DFT-HSE06 gives the V_Si–B_Si complex in c-Si (in its lowest form at each charge) (remark: it may have changed its form) a (+1/0) charge transition level above the VBM at -1% strain under uniaxial stress along [110], most favorable defect orientation of 0.082 eV.
DFT-HSE06 predicts that Co_B in cubic BAs [F-43m, #216] (in its lowest form at each charge) (remark: it may have changed its form; not checked against measurements) has a (0/-1) charge transition level above the VBM at -1% strain under uniaxial stress along [110], most favorable defect orientation of 0.351 eV.